Simulation summary

Ge on S's site in Zn4SeS3 (P-43m) (an ordered alloy) was studied in hybrid DFT (HSE06), where its shortest Ge–Zn bond length, q = -1 equals 2.37 Å, its off-center displacement of Ge (charge state -1) equals 0.02 Å, its shortest Ge–Zn bond length, q = -2 equals 2.32 Å and its off-center displacement of Ge (charge state -2) equals 0.02 Å.